Calculated properties

When atomic Al adsorbed on Al/Ir-terminated IrAl(110) precovered with 3.9 Al per nm² (in-plane cell area 1.02 nm²) is calculated with rev-vdW-DF2, the nearest surface Ir distance from adsorbate Al is 2.57 Å and the nearest-neighbor distance from adsorbate Al to surface Al is 2.89 Å.